Computed values

- an N dangling bond (backed by two Si and one Ga) near the interface of Si3N4 on the polar faces of Al0.25Ga0.75N, 1.4 Å into the amorphous Si3N4 from interface 1, the metal face, (0001), of Al0.25Ga0.75N against Si3N4: HSE06 (remark: one site in one model; shallow levels aren't counted; the carrier is trapped on other atoms nearby) lowest-energy charge state with the Fermi level at the Al0.25Ga0.75N valence band edge 1 e, charge state with the lowest formation energy for EF at the CBM of Al0.25Ga0.75N -1 e